First-principles data

r2SCAN+rVV10 predicts that HoBr2F (P6_3/mmc) has a G of 17 GPa and a Young's modulus E of 44 GPa.
HSE06 predicts that lithium arsenide (P6_3/mmc) (temperature: 300) has a HSE06 BTE lattice thermal conductivity κL in the best-conducting direction at 300 K of 3.42 W/m-K, an isotropic average of κl at 300 K in the absence of isotopic disorder (HSE06 Boltzmann transport calculation) of 3.40 W/m-K, a Γ_4ph/Γ_total of heat-carrying modes (300 K, BTE, HSE06) of 11.3 %, a Λ50 at 300 K (phonon BTE, HSE06) of 15.7 nm, a κ_lat (a axis, 300 K, HSE06 BTE) of 3.42 W/m-K and a bb component of the lattice thermal conductivity tensor at 300 K (BTE with HSE06 force constants) of 3.42 W/m-K.
r2SCAN gives AlGe (P-1) a mean atomic volume of 21.2 Å³/atom.
HSE06 gives BiMoSbO6 (C2) a magnetic moment of 0.00 μB/atom.